{"compound": "YCu", "space_group": "P63/mmc", "method": "hybrid DFT (HSE06)", "DOS near E_F (about ±0.2 eV) [states/eV per atom]": 0.830, "Fermi-surface average of v_F [10⁵ m/s]": 2.766}
{"compound": "Ta5Pt", "space_group": "C2/m", "system": "+1.5% biaxial strain in the (100) plane", "method": "N12", "DOS near E_F (about ±0.2 eV) [states/eV per atom]": 0.696, "strain energy per atom [meV atom⁻¹]": 6.964, "mean in-plane normal stress in the tension-positive convention [GPa]": 4.479}
{"compound": "TiNbAl₄", "space_group": "F4̄3m", "system": "at the lattice parameters of LuNbAl₄", "method": "hybrid DFT (HSE06)", "DOS near E_F (about ±0.2 eV) [states/eV per atom]": 0.373}
{"compound": "Pb₃Se₄", "space_group": "C2/m", "method": "HSE12s+SOC", "DOS near E_F (about ±0.2 eV) [states/eV per atom]": 0.417}
{"compound": "IrRu3", "space_group": "Pmmm", "method": "DFT (r2SCAN)", "DOS near E_F (about ±0.2 eV) [states/eV per atom]": 0.920, "Fermi-surface average of v_F [10⁵ m/s]": 5.915, "free-carrier plasma energy averaged over all directions [eV]": 9.704, "product of resistivity and electron mean free path, averaged over directions [10⁻¹⁶ Ω m²]": 4.062}
{"compound": "LaRh₃Al₂", "space_group": "P6/mmm", "method": "rev-vdW-DF2", "DOS near E_F (about ±0.2 eV) [states/eV per atom]": 0.522, "isotropic shear modulus μ (Hill approximation) [GPa]": 72.68, "Young's modulus E in the Hill approximation [GPa]": 185.6, "stiffness matrix element C11 [GPa]": 234.2, "stiffness matrix element C12 [GPa]": 69.55, "stiffness matrix element C13 [GPa]": 100.5}
{"compound": "TaRuCo", "space_group": "P6₃/mmc", "system": "at p = 9 GPa", "method": "SG4", "DOS near E_F (about ±0.2 eV) [states/eV per atom]": 0.640}
{"compound": "Ta₂Co", "space_group": "I4/mcm", "method": "DFT (PBEsol)", "DOS near E_F (about ±0.2 eV) [states/eV per atom]": 0.833, "free-carrier plasma energy averaged over all directions [eV]": 3.739, "ab-plane unscreened plasma frequency [eV]": 3.781, "c-axis Drude plasma frequency [eV]": 3.654, "product of resistivity and electron mean free path, averaged over directions [10⁻¹⁶ Ω m²]": 12.42, "in-plane ρ_0 × λ (⊥ c) [10⁻¹⁶ Ω m²]": 12.33}